{"compound": "amorphous SiO2 with 4.1 OH per nm²", "system": "C atom (in a molecule with no bond to the surface; bonded to 2 H, C and I) of intact adsorbed EtI, coverage 0.69 per nm²", "method": "r²SCAN on r²SCAN+rVV10 geometries", "remark": "one small patch, and a learned potential made the glass; the surface is metastable, as it has a lower form", "Bader charge on C in the ground state [e]": -0.16, "Bader charge on core-ionised C, counting the hole's positive charge [e]": -1.09, "adsorbate's uptake of Bader electrons in response to core ionisation (overstates the charge transfer)": 0.08}
{"compound": "a free-standing (0001) film of 4 cation layers cut from α (corundum, R-3c) Ga2O3", "system": "indexed on a 5.0 × 5.0 × 13.4 Å cell, bare", "method": "PBEsol on r²SCAN+rVV10 geometries", "remark": "not checked against measurements", "specific surface energy (mean of both faces) [J/m²]": 1.11, "energy relative to the bulk β (C2/m) phase [meV per cation]": 398.6, "energy of the crystal that it was cut from relative to the bulk β (C2/m) phase [meV per cation]": 24.7, "abs. face-to-face vacuum-level offset [eV]": 0.00}
{"compound": "reaction NiSi(s) + SiH4(g) → NiSi2(s) + 2 H2(g)", "method": "optB88-vdW//rev-vdW-DF2", "remark": "not checked against measurements", "electronic contribution to the reaction energy [eV]": -0.08, "reaction Gibbs energy at 200 °C with all gaseous species at partial pressures of 1 bar [eV]": -0.61, "reaction Gibbs energy at 300 °C with all gaseous species at partial pressures of 1 bar [eV]": -0.70, "reaction Gibbs energy at 400 °C with all gaseous species at partial pressures of 1 bar [eV]": -0.80}
{"compound": "gas-phase reaction FeCpH(CO)2 → FeCpH(CO) + CO", "method": "ωB97M(2)//PBE0-D3(BJ)", "remark": "this method missed its lab check; far from the other functionals", "bond dissociation enthalpy (BDE) at 298 K [kJ mol⁻¹]": 322.2}
{"compound": "polar orthorhombic Hf0.5Zr0.5O2 (space group 29) with cation-site Sc at 6.25% and compensating O vacancies on 1.56% of the O sublattice", "system": "(001) film at -3% biaxial strain, one quasi-random Hf15Zr15Sc2O63 cell, uniform polarization reversal with oxygen crossing the cation planes, through Pbcm", "method": "DFT (LDA)", "remark": "the same calculation in r2SCAN+rVV10 missed its lab check; real films switch at far lower fields", "intrinsic coercive field from max. dE/dP along the path, forward switching [MV/cm]": 20.1, "backward-switching intrinsic Ec, from the steepest gradient of the energy–polarization path [MV/cm]": 19.8}
{"compound": "the reaction Mo(CH3C(CH2)(CH3)N)((CH3)3CN)(N(CH3)2)2* → Mo((CH3)3CN)(N(CH3)2)2* + CH3C(CH2)(CH3)N* on Si-terminated Mo3Si(110)", "method": "harmonic transition-state theory on optB88-vdW//rev-vdW-DF2", "remark": "the same calculation in rev-vdW-DF2 missed its lab check on barriers", "log10 of the forward rate constant in s⁻¹ at 200 °C": -0.5, "log10 of the forward rate constant in s⁻¹ at 300 °C": 2.0, "log10 of the forward rate constant in s⁻¹ at 400 °C": 3.7, "log10 kb (s⁻¹ per site, unit coverages) at 300 °C": -1.5}
{"compound": "Cl/Si(001)-(2×1)", "system": "reaction PH3(g) + Cl* → PH2* + HCl(g) (exchange with a surface group; the two bonds swap partners) at a surface Ge atom next to Si, 2.36 nm² cell", "method": "HSE06-D3(BJ)//r²SCAN+rVV10", "remark": "not checked against measurements; includes a rearrangement after desorption", "E_des of the gaseous product [eV]": -0.25}
{"compound": "decomposition of adsorbed CH3CH(CH3)NCCHNC(CH3)CH3 to adsorbed CH3CH(CH3)NCCHN and adsorbed CH3CCH3 on Co/Si-terminated CoSi(100)", "method": "harmonic transition-state theory on RPBE//rev-vdW-DF2", "log10 of the forward rate constant in s⁻¹ at 200 °C": 5.6, "log10 of the forward rate constant in s⁻¹ at 300 °C": 7.1, "log10 of the forward rate constant in s⁻¹ at 400 °C": 8.2, "log10 kb (s⁻¹ per site, unit coverages) at 300 °C": 6.9, "log10 of the reaction probability per gas-surface collision at 300 °C": -4.6}